First-principles data

| Crystal | System | Method | Remark | Bader effective charge of Ru, positive for electron loss [e] | Total magnetisation [μ_B] |
|---|---|---|---|---|---|
| an extra Ru atom in amorphous Al3O3N | charge 0, mean over cells' lowest sites | r²SCAN | a learned potential made the glass | -0.27 | 0 |